{"compound": "Co substituting for Al at the coincidence interface of RhAl(110) with O-terminated α-quartz SiO2(0001)", "system": "substituting on the most open Al site, one solute atom per 1.25 nm², matched at 10:6 surface cells, rotated by 0°, SiO2 strained by 0.9% and -1.1%", "method": "r2SCAN meta-GGA", "remark": "not checked against measurements; an idealized interface, with no sites tried inside the SiO2; the partner has distorted", "segregation energy from a substitutional site in bulk RhAl (negative if bound) [eV]": 0.72}